Calculated properties

A (110)-oriented surface of tetragonal Al2 Pd3 (I4/mmm) (6.5 Å thick film) was studied in PBE, where its mean distance to the closest neighbouring atom equals 2.537 Å, its extent of the slab's atomic coordinates along the surface normal equals 4.410 Å and its smallest interatomic separation equals 2.480 Å.

A (11-20) slab of Hf1 Zr1 (around 10 angstroms thick, outermost hafnium swapped out for magnesium) was studied in PBE, where its mean distance to the closest neighbouring atom equals 3.083 Å, its vertical distance between the top and bottom atoms equals 8.059 Å and its first-neighbor distance from a substitutional site to the film's host atoms equals 3.149 Å.

Within PBE, a (110)-oriented surface of orthorhombic Al2 Cu1 Ru1 (Cmme) (4.3 Å thick film) is found to have a mean distance to the closest neighbouring atom of 2.499 Å, an extent of the slab's atomic coordinates along the surface normal of 2.399 Å and a smallest interatomic separation of 2.452 Å.

Within PBE, a (110)-oriented surface of orthorhombic Ir1 O5 W1 (Amm2) (6.8 Å thick film) is found to have a mean distance to the closest neighbouring atom of 1.812 Å, an extent of the slab's atomic coordinates along the surface normal of 8.213 Å and a smallest interatomic separation of 1.714 Å.